| crystal | symmetry | system | functional | remark | result |
|---|---|---|---|---|---|
| CuAu-ordered Ga2SbAs | P-4m2 | - | r2SCAN+rVV10 with HSE06 band edges | - | Fermi-level limit for hole doping measured upward from the top of the valence band -0.94 eV; n-type Fermi-level limit below the conduction band edge -0.50 eV |
| rhodium(III) oxide | Pbcn | Mn atom occupying a Rh lattice site | r2SCAN with HSE06 band edges | further charges may be stable | acceptor ionization energy (0/-) 1.81 eV; E_CBM - E(0/-) 0.73 eV |